Calculated properties

Task: estimate the HSE06 hybrid DFT result for In3GaAl2N6 (C2).
Answer: calculated lowest direct bandgap 2.192 eV

Task: estimate the HSE06 hybrid DFT result for ordered Hg0.6Zn0.4Te (I-4m2).
Answer: calculated lowest direct bandgap 0.648 eV

Q: What does GAM give for an AgSbTe2(0 1 0) slab (C2/m) (4.3 Å thick film)?
A: The calculated lowest direct bandgap is 1.003 eV.

Task: estimate the TASK result for a B2PAs(1 1 0) slab (I-42d) (9.8 Å thick film).
Answer: calculated lowest direct bandgap 1.708 eV

Q: What does r2SCAN meta-GGA give for a 2H-YCuO2(11-20) slab (P63/mmc) (8.8 Å thick film)?
A: The calculated lowest direct bandgap is 2.232 eV.

Task: estimate the rMS-RPBEl result for a thin film exposing the (001) face of LiYbO2 (ca. 7 Å thick) (remark: 4f levels left out).
Answer: calculated lowest direct bandgap 3.650 eV

Q: What does LDA (VWN) give for an atomically thin sheet of Hf3Pt2Se10 (C2/m) (1 ML)?
A: The calculated lowest direct bandgap is 0.635 eV.

Q: What does rVV10 give for a sheet of Te2As2Se (R-3m) (1 layer)?
A: The calculated lowest direct bandgap is 0.932 eV.

Task: estimate the HISS result for a Rb2ZrBr6(1 1 1) slab (Fm-3m) (18.4 Å thick film).
Answer: calculated lowest direct bandgap 4.528 eV

Q: What does HSE06 hybrid DFT give for an AgGaO2(0 1 0) slab (Pna21) (7.1 Å thick film)?
A: The calculated lowest direct bandgap is 2.296 eV.
Experimentally, bulk AgGaO2 (β, cristobalite structure, Pna21) has a band gap of 2.18 eV.

Q: What does HSE03 give for the (11-20) surface of Zr2N2S (P-3m1) (7.2 Å film)?
A: The calculated lowest direct bandgap is 1.591 eV.

Q: What does HSE06 hybrid DFT give for an orthorhombic YInO3(1 0 0) slab (11.6 Å thick film)?
A: The calculated lowest direct bandgap is 3.446 eV.